DFT results

* CePtSi (space group I4_1md, No. 109), pressure: 4.5 GPa: OFR2 reflectance at 589 nm 56.39 %, refractive index at 589 nm 2.445, extinction coefficient at 589 nm 3.249, refractive index at 193 nm 1.532, extinction coefficient at 193 nm 1.974
* Nb4AlGa (space group Cmmm): DFT-PBEsol reflectance at 589 nm 55.91 %, refractive index at 589 nm 3.845, extinction coefficient at 589 nm 3.378, refractive index at 193 nm 1.357, extinction coefficient at 193 nm 2.637
* YAgO3 (space group R-3c, No. 167): DFT-r2SCAN (remark: doubtful: two programs disagree under PBEsol) reflectance at 589 nm 14.94 %, extinction coefficient at 589 nm 0.881
* PdIn (space group Pnma, No. 62): DFT-r2SCAN reflectance at 589 nm 55.43 %, refractive index at 589 nm 1.856, extinction coefficient at 589 nm 2.915, refractive index at 193 nm 1.328, extinction coefficient at 193 nm 1.854
* PdCu5P (space group P4/mmm, No. 123): DFT-r2SCAN reflectance at 589 nm 63.94 %, refractive index at 589 nm 2.184, extinction coefficient at 589 nm 3.753, refractive index at 193 nm 1.370, extinction coefficient at 193 nm 1.558
* CdGeP2 (space group P-4m2, No. 115): DFT-PBEsol reflectance at 589 nm 32.45 %, refractive index at 589 nm 3.500, extinction coefficient at 589 nm 0.691, refractive index at 193 nm 1.268, extinction coefficient at 193 nm 2.482; vs experiment: CdGeP2 (chalcopyrite, I-42d): refractive index = 3.15 (at 10600 nm)
* Ga4Al2N5P (space group Cm, No. 8), pressure: 2 GPa: DFT-PBEsol reflectance at 589 nm 22.34 %, refractive index at 589 nm 2.785, extinction coefficient at 589 nm 0.135, refractive index at 193 nm 2.712, extinction coefficient at 193 nm 1.956
* Ti2TaVN2 (space group P4mm, No. 99), -1.5% (100) biaxial strain: DFT-PBEsol reflectance at 589 nm 55.28 %, refractive index at 589 nm 2.824, refractive index at 193 nm 1.601
* TiVCr2N4 (space group Pmm2, No. 25), pressure: 4.5 GPa: DFT-r2SCAN (remark: doubtful: two programs disagree under PBEsol) reflectance at 589 nm 41.20 %, extinction coefficient at 589 nm 2.183, extinction coefficient at 193 nm 1.715
* Ca3Sc2O7 (space group I4/mmm, No. 139), lattice fixed to that of Ba3Sc2O7: DFT-r2SCAN reflectance at 589 nm 1.601 %, refractive index at 589 nm 1.258, extinction coefficient at 589 nm 0.124, refractive index at 193 nm 1.923, extinction coefficient at 193 nm 1.188
* In4Bi (space group P-3m1, No. 164), [0001]–[11-20] shear strain: +3.6%: DFT-PBEsol reflectance at 589 nm 86.56 %, refractive index at 589 nm 1.534, extinction coefficient at 589 nm 6.264, refractive index at 193 nm 0.153, extinction coefficient at 193 nm 1.889
* HfGa12 (space group Fm-3m, No. 225): DFT-r2SCAN reflectance at 589 nm 65.58 %, refractive index at 589 nm 3.790, extinction coefficient at 589 nm 4.594, refractive index at 193 nm 0.526, extinction coefficient at 193 nm 2.167
* Ca2TiBiO6 (space group R3): DFT-PBEsol reflectance at 589 nm 22.68 %, refractive index at 589 nm 2.110, extinction coefficient at 589 nm 1.115, refractive index at 193 nm 1.857, extinction coefficient at 193 nm 1.301
* Li5AgSe4 (space group C2/m, No. 12): DFT-PBEsol reflectance at 589 nm 17.91 %, refractive index at 589 nm 1.409, extinction coefficient at 589 nm 1.030, refractive index at 193 nm 2.036, extinction coefficient at 193 nm 1.511
* CaLaPt2Ni6B2 (space group P6/mmm), +2% biaxial strain in the (0001) plane: TPSS reflectance at 589 nm 57.48 %, refractive index at 589 nm 3.398, extinction coefficient at 589 nm 3.553, refractive index at 193 nm 1.403, extinction coefficient at 193 nm 1.760
* ScBiO4 (space group Cmmm), +1% biaxial strain in the (010) plane: DFT-PBEsol reflectance at 589 nm 21.68 %, refractive index at 589 nm 2.622, onset of strong absorption (10 per μm) 2.169 eV